| crystal | space group | theory | remark | electron effective mass m* [m_e] |
|---|---|---|---|---|
| orthorhombic AuS2Cl | C222_1 | GGA-PBEsol | - | 0.44 |
| ZnGeN2 | R-3m | r2SCAN meta-GGA | - | 0.36 |
| tetragonal Zn3Mg3S4Se2 | P4mm | GGA-PBEsol | doubtful: the gap is so narrow that the bands may be inverted | 0.27 |
| tetragonal GaAg2BSe4 | I-4 | r2SCAN meta-GGA | - | 0.13 |
| rhombohedral calcium zinc bromide CaZnBr2 | R-3m | GGA-PBEsol | - | 0.62 |
| rhombohedral Al3Ga2PAs4 | R3m | TASK | - | 0.35 |
| CsRbK2I4 | P2/m | HSE06 hybrid DFT | - | 0.35 |
| orthorhombic Mg5S3Te2 | Imm2 | revTPSS | - | 0.23 |
| monoclinic B4AsP3 | Cm | r2SCAN meta-GGA | doubtful | 0.34 |
| monoclinic ZrTe2S6 | C2/m | DFT-LDA | doubtful | 0.49 |
| rhombohedral lutetium tungsten nitride LuWN3 | R3c | GGA-PBEsol | - | 0.52 |
| tetragonal ZnAgCuSiSe4 | I-4 | GGA-PBEsol | doubtful: the gap is so narrow that the bands may be inverted | 0.06 |